Task: estimate the DFT-r2SCAN result for EuAl in Pmmn.
Answer: elastic constant (C44) 17.0 GPa, elastic constant (C55) 27.3 GPa and elastic constant (C66) 24.8 GPa

Q: What does r²SCAN+rVV10 give for BaMgS2 in Pmmn?
A: The elastic constant (C11) is 73.9 GPa, the elastic constant (C12) is 39.0 GPa, the elastic constant (C13) is 36.8 GPa, the elastic constant (C22) is 111 GPa, the elastic constant (C23) is 27.6 GPa and the elastic constant (C33) is 106 GPa.

Q: What does DFT-r2SCAN give for CoFe2Se4 in Cm?
A: The elastic constant (C11) is 110 GPa, the elastic constant (C12) is 41.1 GPa, the elastic constant (C13) is 39.2 GPa, the elastic constant (C22) is 117 GPa, the elastic constant (C23) is 37.6 GPa and the elastic constant (C33) is 132 GPa.

Task: estimate the DFT-r2SCAN result for ZnSnP4O12 in C2/c.
Answer: elastic constant (C11) 101 GPa, elastic constant (C12) 38.5 GPa, elastic constant (C13) 45.0 GPa, elastic constant (C22) 102 GPa, elastic constant (C23) 32.4 GPa and elastic constant (C33) 43.2 GPa

Q: What does r²SCAN+U give for Mn2WO5 in C2/c?
A: The elastic constant (C44) is 45.8 GPa, the elastic constant (C55) is 63.7 GPa, the elastic constant (C66) is 47.0 GPa, the elastic constant (C15) is 19.9 GPa, the elastic constant (C25) is 11.5 GPa and the elastic constant (C35) is -38.2 GPa.

Q: What does r²SCAN+rVV10 give for Cu(C3H4O3N)2·2H2O in P-1?
A: The elastic constant (C44) is 10.7 GPa, the elastic constant (C55) is 13.3 GPa, the elastic constant (C66) is 15.6 GPa, the elastic constant (C14) is -3.1 GPa, the elastic constant (C15) is -3.4 GPa and the elastic constant (C16) is 13.8 GPa.

Q: What does r²SCAN+rVV10 give for Sr2CaSnS4 in P2/m?
A: The elastic constant (C46) is 15.2 GPa.

Q: What does DFT-r2SCAN give for Y3MgZn in Cmcm?
A: The elastic constant (C11) is 91.7 GPa, the elastic constant (C12) is 38.9 GPa, the elastic constant (C13) is 18.5 GPa, the elastic constant (C22) is 64.7 GPa, the elastic constant (C23) is 42.6 GPa and the elastic constant (C33) is 81.0 GPa.